Relaxed structures from a DFT study of interstitial Zn at the Al core of the 30° Shockley partial in AlP (F-43m)

They can include metastable forms and reference structures, such as a clean host or a free molecule. Learned potentials proposed many of the starting structures, and made any amorphous part.

The defect in the dipole's cell (Al288P288Zn, charge +1, net moment 1 μB), relaxed in r2SCAN:
577
Lattice="20.7067 -18.9869 0.9243 19.6401 18.9869 -0.847 0 0 15.4947" pbc="T T T"
P 12.067 9.078 -0.362
Al 27.74 9.874 -0.306
P 16.6 5.922 -0.199
P 23.32 5.914 -0.173
Al 18.842 6.703 -0.169
Al 25.548 6.703 -0.227
P 18.815 9.073 -0.182
P 25.519 9.071 -0.23
Al 14.32 9.86 -0.246
Al 21.053 9.859 -0.178
P 14.347 12.238 -0.223
Al 23.286 13.018 -0.174
Al 23.386 3.546 -0.116
Al 16.667 3.555 -0.134
P 21.055 12.23 -0.144
Al 16.598 13.023 -0.149
P 16.663 15.398 -0.06
P 23.308 15.389 -0.099
Al 14.694 0.402 0.038
Al 21.279 0.386 0.026
Al 18.914 16.204 -0.042
P 12.532 -0.444 0.127
Al 25.94 -2.768 0.223
Al 12.556 -2.819 0.273
P 28.283 -6.721 0.371
Al 10.359 -6.077 0.449
P 30.546 -3.515 0.383
Al 30.531 -5.919 0.477
P 10.396 -3.752 0.454
P 8.101 -6.759 0.571
Al 5.882 -2.794 0.682
Al 32.828 -2.774 0.779
P 5.932 -0.411 0.816
Al 3.775 0.428 0.922
P 39.811 -0.406 1.026
P 32.995 -0.383 1.149
Al 37.598 0.402 1.091
P 4.087 2.783 1.161
Al 6.364 3.551 1.225
P 6.419 5.923 1.326
Al 33.316 3.631 1.418
P 33.353 5.987 1.453
Al 8.681 6.682 1.501
P 9.253 -0.592 1.613
P 11.03 2.714 1.608
P 31.091 2.919 1.565
P 13.215 5.916 1.649
Al 28.882 6.765 1.596
P 28.869 9.122 1.614
Al 10.945 9.883 1.559
Al 13.27 3.545 1.721
P 26.674 5.927 1.702
Al 15.464 6.703 1.725
P 15.449 9.076 1.702
Al 24.402 9.857 1.715
P 24.397 12.226 1.747
P 29.022 -0.43 1.841
P 17.796 2.759 1.824
P 24.51 2.756 1.824
Al 20.031 3.546 1.834
Al 26.727 3.556 1.76
P 19.966 5.915 1.775
Al 22.199 6.702 1.764
P 22.171 9.071 1.755
Al 17.694 9.861 1.754
P 17.71 12.235 1.789
Al 19.95 13.026 1.804
Al 24.64 0.389 1.939
P 20.003 15.4 1.888
Al 22.24 16.204 1.864
P 15.721 -0.399 2.028
P 22.421 -0.408 1.967
Al 11.359 0.385 1.982
Al 17.943 0.395 1.981
P 18.094 -16.212 2.128
Al 20.33 -15.413 2.09
P 20.326 -3.56 2.103
Al 15.852 -2.768 2.133
Al 22.56 -2.775 2.108
P 20.393 -13.042 2.166
Al 22.634 -12.255 2.175
Al 15.943 -12.229 2.224
P 15.943 -9.864 2.249
P 22.655 -9.882 2.202
Al 18.176 -9.082 2.205
Al 24.899 -9.099 2.245
P 18.152 -6.713 2.188
P 24.891 -6.725 2.217
Al 20.386 -5.929 2.172
P 13.634 -3.57 2.231
P 27.091 -3.564 2.195
Al 29.331 -2.755 2.249
Al 31.058 0.665 2.226
Al 13.676 -5.941 2.269
Al 27.135 -5.937 2.287
Al 9.225 -2.897 2.304
P 29.409 -9.915 2.383
Al 11.468 -9.105 2.377
P 11.455 -6.744 2.409
P 31.674 -6.713 2.438
Al 6.981 -5.978 2.518
Al 33.931 -5.946 2.63
P 6.998 -3.613 2.569
Al 7.243 0.396 2.625
P 33.985 -3.567 2.714
Al 36.254 -2.785 2.805
P 2.749 -0.406 2.869
Al 0.54 0.405 2.925
P 36.451 -0.41 2.993
Al 34.257 0.42 3.145
P 7.543 2.717 3.146
P 34.396 2.791 3.326
Al 32.239 6.755 3.412
Al 9.825 3.46 3.482
Al 30.029 3.689 3.538
P 9.819 5.854 3.465
P 29.994 6.034 3.526
P 12.068 9.073 3.517
Al 12.065 6.686 3.566
Al 25.552 6.713 3.643
P 25.526 9.082 3.641
Al 14.318 9.864 3.628
Al 27.75 9.888 3.563
P 14.406 2.753 3.697
P 27.857 2.756 3.681
Al 16.656 3.542 3.744
P 16.595 5.913 3.676
P 23.325 5.918 3.698
Al 18.838 6.7 3.706
P 18.817 9.072 3.692
Al 21.056 9.862 3.696
P 14.339 12.244 3.654
P 21.067 12.236 3.73
Al 16.59 13.027 3.727
Al 23.301 13.029 3.699
Al 27.962 0.37 3.818
P 21.163 2.756 3.779
Al 23.386 3.549 3.753
P 16.645 15.403 3.817
P 23.358 15.407 3.772
Al 18.894 16.203 3.834
P 19.086 -0.404 3.911
P 25.744 -0.41 3.899
Al 14.539 0.393 3.932
Al 21.301 0.389 3.893
P 21.433 -16.209 4.021
Al 23.682 -15.413 4.03
Al 19.203 -2.771 4.033
P 12.279 -0.409 4.048
Al 16.988 -15.408 4.08
P 17.043 -13.036 4.147
P 23.752 -13.041 4.115
Al 19.278 -12.247 4.111
P 19.291 -9.875 4.139
Al 21.529 -9.09 4.136
P 21.512 -6.718 4.117
Al 17.034 -5.931 4.127
Al 23.753 -5.937 4.141
P 16.98 -3.563 4.065
P 23.697 -3.566 4.066
Al 25.934 -2.771 4.101
Al 26.002 -12.258 4.178
P 26.035 -9.88 4.194
Al 14.828 -9.087 4.198
P 14.807 -6.723 4.189
P 28.298 -6.704 4.245
P 30.576 -3.47 4.239
Al 12.492 -2.774 4.152
P 12.602 -9.879 4.283
Al 28.286 -9.094 4.296
Al 10.306 -5.916 4.33
Al 30.545 -5.875 4.336
P 10.257 -3.509 4.342
P 8.094 -6.734 4.443
Al 5.958 -2.79 4.551
P 6.226 -0.414 4.642
Al 32.867 -2.76 4.655
Al 3.96 0.395 4.768
Al 31.126 0.647 4.812
P 39.745 -0.407 4.906
Al 37.534 0.401 4.973
P 4.119 2.765 5.026
P 33.19 -0.431 5.072
Al 6.383 3.541 5.082
P 6.429 5.917 5.188
Al 33.336 3.641 5.291
P 33.36 5.996 5.334
Al 8.685 6.684 5.367
Al 10.942 9.894 5.428
P 10.985 2.684 5.508
P 31.129 2.911 5.454
P 13.204 5.897 5.527
Al 28.876 6.774 5.475
P 28.867 9.129 5.487
Al 13.246 3.52 5.606
Al 26.72 3.558 5.604
P 19.968 5.914 5.648
P 26.67 5.93 5.571
Al 15.456 6.694 5.599
Al 22.201 6.7 5.636
P 15.446 9.07 5.574
P 22.17 9.069 5.628
Al 17.692 9.859 5.625
Al 24.401 9.853 5.588
P 24.392 12.221 5.625
P 17.803 2.759 5.695
P 24.504 2.757 5.693
Al 20.036 3.546 5.707
P 17.711 12.233 5.658
Al 19.951 13.027 5.673
Al 22.244 16.21 5.722
P 15.74 -0.405 5.839
P 22.404 -0.41 5.849
P 29.179 -0.363 5.754
Al 17.956 0.394 5.823
Al 24.617 0.389 5.817
P 20.007 15.401 5.75
P 18.08 -16.213 6.002
Al 20.318 -15.412 5.965
P 20.388 -13.04 6.04
Al 22.629 -12.246 6.05
Al 20.386 -5.93 6.049
P 20.324 -3.561 5.984
Al 15.852 -2.773 5.989
Al 22.557 -2.776 5.984
Al 15.948 -12.225 6.1
P 15.945 -9.86 6.129
P 22.657 -9.874 6.075
Al 18.177 -9.08 6.082
Al 24.903 -9.09 6.12
P 18.151 -6.712 6.068
P 24.9 -6.714 6.09
Al 13.68 -5.947 6.126
P 13.636 -3.578 6.063
P 27.119 -3.541 6.063
Al 29.363 -2.708 6.107
Al 11.236 0.374 6.066
Al 11.468 -9.108 6.218
P 11.457 -6.749 6.213
Al 27.146 -5.919 6.158
P 29.41 -9.913 6.254
P 31.667 -6.701 6.304
Al 6.977 -5.988 6.403
Al 9.197 -2.892 6.406
Al 33.926 -5.942 6.512
P 6.976 -3.628 6.482
P 33.974 -3.565 6.608
Al 36.242 -2.778 6.689
P 2.769 -0.398 6.671
Al 7.119 0.418 6.714
Al 0.551 0.405 6.752
P 36.432 -0.406 6.913
Al 34.223 0.423 7.03
P 7.505 2.754 7.042
P 9.206 -0.583 7.084
P 34.399 2.791 7.203
P 9.811 5.869 7.34
Al 32.233 6.77 7.284
Al 9.802 3.48 7.369
Al 30 3.654 7.383
P 29.997 6.011 7.39
Al 12.061 6.693 7.438
P 12.067 9.08 7.386
Al 27.74 9.875 7.439
P 27.823 2.785 7.546
P 16.601 5.921 7.548
Al 25.548 6.704 7.516
P 25.519 9.072 7.516
Al 14.32 9.862 7.501
P 14.346 12.24 7.525
Al 27.973 0.423 7.631
P 14.431 2.756 7.567
Al 23.388 3.545 7.629
Al 16.668 3.555 7.613
P 23.321 5.914 7.574
Al 18.842 6.704 7.578
P 18.816 9.074 7.565
Al 21.053 9.859 7.568
P 21.055 12.23 7.603
Al 16.596 13.026 7.598
Al 23.286 13.017 7.573
P 23.309 15.389 7.647
P 25.765 -0.4 7.749
P 21.161 2.754 7.656
P 16.66 15.4 7.685
Al 18.911 16.205 7.705
P 19.055 -0.4 7.792
Al 14.695 0.402 7.785
Al 21.282 0.386 7.774
P 21.438 -16.211 7.885
Al 23.688 -15.415 7.89
P 16.962 -3.555 7.941
P 23.707 -3.561 7.936
Al 19.19 -2.768 7.907
P 12.532 -0.444 7.875
Al 16.987 -15.411 7.959
P 17.045 -13.038 8.023
P 23.754 -13.043 7.979
Al 26.007 -12.267 8.045
Al 19.278 -12.247 7.986
P 19.295 -9.875 8.013
Al 21.532 -9.088 8.011
P 21.518 -6.717 7.99
Al 17.023 -5.925 8.003
Al 23.758 -5.932 8.013
Al 12.556 -2.819 8.02
Al 25.945 -2.763 7.963
P 26.035 -9.887 8.066
Al 14.818 -9.08 8.073
P 14.792 -6.711 8.067
P 28.295 -6.708 8.118
P 30.561 -3.477 8.113
P 12.583 -9.853 8.158
Al 28.285 -9.097 8.168
Al 10.36 -6.077 8.196
Al 30.54 -5.877 8.209
P 10.396 -3.752 8.201
P 8.101 -6.758 8.317
Al 5.883 -2.794 8.429
Al 32.832 -2.737 8.536
P 5.932 -0.411 8.562
Al 3.775 0.429 8.668
P 39.806 -0.406 8.774
Al 37.588 0.397 8.836
P 33.013 -0.374 8.914
P 4.088 2.784 8.908
Al 6.364 3.552 8.972
P 6.42 5.924 9.073
Al 33.32 3.629 9.157
P 33.354 5.987 9.2
Al 8.681 6.684 9.248
P 31.087 2.941 9.307
Al 28.88 6.773 9.339
Al 10.942 9.893 9.302
P 9.253 -0.592 9.36
P 11.03 2.714 9.355
P 13.215 5.916 9.396
P 26.672 5.934 9.448
P 15.45 9.076 9.448
P 28.869 9.128 9.361
Al 13.27 3.545 9.469
Al 26.724 3.566 9.494
P 19.966 5.915 9.522
Al 15.464 6.703 9.472
Al 22.2 6.702 9.51
P 22.171 9.071 9.502
Al 17.695 9.861 9.5
Al 24.403 9.857 9.462
P 17.71 12.235 9.534
P 24.397 12.226 9.494
P 29.007 -0.423 9.589
P 17.797 2.76 9.571
P 24.512 2.758 9.572
Al 20.032 3.546 9.581
Al 19.951 13.026 9.55
P 20.003 15.4 9.633
Al 22.24 16.204 9.611
P 22.427 -0.407 9.716
Al 11.359 0.385 9.729
Al 17.944 0.395 9.728
Al 24.648 0.39 9.682
Al 20.327 -15.415 9.837
P 15.722 -0.398 9.776
Al 31.063 0.654 9.811
P 18.092 -16.216 9.875
P 20.392 -13.043 9.914
Al 22.634 -12.254 9.922
P 22.656 -9.881 9.949
P 18.153 -6.713 9.935
Al 20.387 -5.928 9.918
P 20.328 -3.559 9.85
P 27.095 -3.56 9.939
Al 15.852 -2.767 9.88
Al 22.561 -2.774 9.853
Al 15.943 -12.23 9.97
P 15.944 -9.864 9.996
Al 18.176 -9.082 9.952
Al 24.9 -9.097 9.992
P 24.893 -6.723 9.964
Al 13.676 -5.94 10.017
Al 27.137 -5.934 10.031
P 13.635 -3.569 9.979
Al 29.333 -2.744 9.978
P 29.409 -9.912 10.13
Al 11.469 -9.102 10.125
Al 9.225 -2.897 10.052
P 11.455 -6.742 10.157
P 31.669 -6.701 10.176
Al 6.982 -5.978 10.265
P 6.998 -3.613 10.317
Al 33.929 -5.943 10.376
Al 7.243 0.396 10.371
P 33.98 -3.564 10.462
Al 36.253 -2.786 10.552
P 2.75 -0.406 10.615
Al 0.541 0.405 10.669
P 36.455 -0.415 10.754
Al 34.246 0.385 10.831
P 7.543 2.717 10.893
P 34.39 2.767 11.064
Al 9.825 3.46 11.228
P 9.819 5.854 11.211
Al 32.244 6.758 11.157
Al 30.029 3.711 11.277
P 29.994 6.05 11.272
Al 12.064 6.688 11.311
P 12.066 9.076 11.26
Al 27.75 9.889 11.312
P 14.406 2.753 11.444
P 27.855 2.786 11.428
P 16.595 5.913 11.423
P 23.325 5.92 11.446
Al 25.551 6.716 11.39
P 18.817 9.072 11.439
P 25.525 9.084 11.389
Al 14.318 9.862 11.374
Al 21.056 9.862 11.443
P 14.339 12.24 11.397
Al 23.302 13.029 11.446
Al 27.949 0.416 11.523
P 21.163 2.757 11.526
Al 16.656 3.543 11.491
Al 23.385 3.551 11.499
Al 18.838 6.7 11.453
P 21.067 12.236 11.476
Al 16.59 13.023 11.473
P 23.358 15.407 11.519
Al 21.302 0.39 11.639
P 16.646 15.398 11.562
Al 18.896 16.201 11.58
P 19.087 -0.404 11.658
P 25.752 -0.406 11.655
Al 14.539 0.393 11.679
P 21.433 -16.21 11.767
Al 16.98 -15.416 11.823
Al 23.681 -15.413 11.777
P 16.98 -3.562 11.812
P 23.699 -3.564 11.812
Al 19.204 -2.771 11.779
Al 25.936 -2.771 11.841
P 12.278 -0.408 11.795
P 17.04 -13.042 11.893
P 23.752 -13.041 11.862
Al 26.002 -12.258 11.925
Al 19.275 -12.249 11.857
P 19.29 -9.876 11.886
P 26.035 -9.88 11.941
Al 14.83 -9.086 11.945
Al 21.529 -9.09 11.882
P 14.808 -6.721 11.937
P 21.513 -6.718 11.863
Al 17.035 -5.93 11.874
Al 23.754 -5.936 11.887
Al 12.492 -2.774 11.899
P 12.604 -9.877 12.031
Al 28.286 -9.094 12.043
P 28.298 -6.702 11.992
P 30.572 -3.467 11.984
Al 10.306 -5.915 12.078
Al 30.545 -5.876 12.083
P 10.257 -3.508 12.09
P 8.094 -6.733 12.191
Al 5.958 -2.791 12.298
Al 32.86 -2.767 12.406
P 6.226 -0.415 12.389
Al 31.115 0.723 12.387
Al 3.961 0.395 12.515
P 39.753 -0.409 12.653
Al 37.546 0.403 12.715
P 33.16 -0.417 12.833
P 4.119 2.764 12.773
Al 6.383 3.54 12.829
P 6.428 5.916 12.935
Al 33.343 3.633 13.027
P 33.361 5.989 13.079
Al 8.685 6.682 13.114
P 31.125 2.925 13.196
Al 28.876 6.775 13.227
P 28.867 9.129 13.237
Al 10.942 9.89 13.174
P 10.984 2.684 13.255
P 13.204 5.898 13.273
P 26.669 5.934 13.321
Al 15.456 6.694 13.346
P 15.445 9.069 13.32
Al 24.401 9.853 13.337
P 17.802 2.759 13.442
P 24.501 2.76 13.441
Al 13.246 3.52 13.352
Al 26.714 3.566 13.358
P 19.967 5.914 13.395
Al 22.201 6.7 13.384
P 22.17 9.069 13.375
Al 17.692 9.857 13.373
P 17.711 12.232 13.405
P 24.392 12.221 13.373
Al 19.952 13.026 13.42
P 29.191 -0.365 13.515
Al 20.036 3.546 13.454
P 20.007 15.4 13.497
Al 22.245 16.209 13.469
P 15.739 -0.405 13.586
P 22.404 -0.41 13.597
Al 17.955 0.394 13.57
Al 24.614 0.393 13.566
P 18.079 -16.212 13.748
Al 20.318 -15.412 13.711
P 20.325 -3.561 13.731
Al 15.853 -2.773 13.736
Al 22.557 -2.776 13.731
P 20.388 -13.041 13.787
Al 15.948 -12.227 13.845
Al 22.629 -12.247 13.796
P 22.655 -9.875 13.822
Al 18.177 -9.081 13.829
P 18.151 -6.712 13.815
P 24.897 -6.716 13.837
Al 20.386 -5.93 13.796
P 13.636 -3.578 13.81
P 27.107 -3.544 13.812
Al 11.236 0.374 13.814
P 15.945 -9.862 13.876
Al 24.901 -9.092 13.867
Al 13.68 -5.947 13.873
Al 27.143 -5.927 13.904
Al 29.357 -2.754 13.86
P 29.41 -9.916 14
Al 11.468 -9.108 13.965
P 11.457 -6.749 13.961
P 31.665 -6.704 14.053
Al 6.977 -5.988 14.152
P 6.975 -3.628 14.23
Al 9.196 -2.892 14.153
Al 33.928 -5.952 14.256
P 33.98 -3.574 14.349
Al 36.251 -2.789 14.436
P 2.772 -0.399 14.419
Al 0.555 0.404 14.499
Al 7.118 0.418 14.461
P 36.456 -0.416 14.657
Zn 31.326 -0.707 14.807
P 9.206 -0.583 14.832
Al 34.273 0.434 14.774
P 7.504 2.753 14.79
P 34.4 2.796 14.954
Al 32.233 6.765 15.03
Al 9.802 3.479 15.117
Al 29.999 3.643 15.142
P 9.811 5.868 15.088
P 29.999 6.001 15.139
Al 12.061 6.691 15.185
P 14.43 2.757 15.313
P 27.82 2.782 15.295
Al 27.956 0.425 15.407
P 21.16 2.754 15.403
P 19.053 -0.401 15.538
P 25.757 -0.405 15.497
P 21.438 -16.211 15.632
Al 23.688 -15.416 15.637
Al 16.992 -15.407 15.706
P 23.752 -13.045 15.726
Al 19.279 -12.246 15.734
P 21.516 -6.718 15.737
Al 17.023 -5.926 15.75
P 16.961 -3.556 15.688
P 23.703 -3.563 15.684
Al 19.19 -2.768 15.654
P 17.045 -13.035 15.77
Al 26.005 -12.272 15.792
P 19.294 -9.875 15.76
P 26.031 -9.893 15.813
Al 14.817 -9.081 15.82
Al 21.532 -9.089 15.758
P 14.791 -6.713 15.814
Al 23.756 -5.934 15.761
P 12.583 -9.856 15.904
Al 28.28 -9.108 15.915
